Computed values

r2SCAN+U predicts that BaCrF4 (space group C2/m) has a net moment of 0.7 μB per atom.

r²SCAN predicts that Sr2CeOsO6 (space group P21/c) has a net moment of 0.0 μB per atom.

r2SCAN+U+rVV10 gives Cs3CdMn2Cl9 (space group P-3m1) a net moment of 0.0 μB per atom.

r²SCAN predicts that Al3Np(BO3)4 (space group C2) has a net moment of 0.2 μB per atom.

r²SCAN gives tetragonal Ba2PuHfN4 (space group P4mm) a net moment of 0.5 μB per atom.

r²SCAN predicts that monoclinic Ag3PbCl2F6 (space group C2/m) has a net moment of 0.0 μB per atom.

r²SCAN gives cubic CaCo4Sb12 (space group Im-3) a net moment of 0.1 μB per atom.

r2SCAN+U predicts that ZnMnCr2O6 (space group R3) has a net moment of 0.9 μB per atom.

r²SCAN gives rhombohedral Sc2Ni15Ir2 (space group R-3m) a net moment of 0.5 μB per atom.

r²SCAN predicts that orthorhombic MnBPO (space group Pmc2_1) has a net moment of 0.0 μB per atom.

r2SCAN+U+rVV10 predicts that monoclinic Pb2Cu10O4(SeO3)4Cl7 (space group Cm) has a net moment of 0.1 μB per atom.

r²SCAN predicts that orthorhombic RhPtAl (space group Pnma) has a net moment of 0.1 μB per atom.

r²SCAN gives TiCo4In (space group F-43m) a net moment of 1.0 μB per atom.

r²SCAN predicts that monoclinic Y2ZnGe2 (space group C2/m) has a net moment of 0.0 μB per atom.

r2SCAN+rVV10 gives monoclinic C16H12MnN8 (space group C2/c) a net moment of 0.0 μB per atom.

r²SCAN predicts that tetragonal La14AlBi (space group P4/mmm) has a net moment of 0.0 μB per atom.